Computed values

compound & symmetry & functional & magnon bandwidth from energy mapping [meV] & θ$_{CW}$ (fit to energies of magnetic configurations) [K] & spin-wave velocity v$_{sw}$ from exchange constants fitted to different magnetic orders [km s⁻¹] & MFA antiferromagnetic transition temperature T_N by energy-mapping analysis [K] & expt. \\
\hline
Cl$_{6}$MnRb$_{2}$ & Fm$\bar{3}$m & r²SCAN+U fit to orders & 2 & -16 & 1.4 & 5 & Curie-Weiss temperature = -26 K (K2PtCl6 type) \\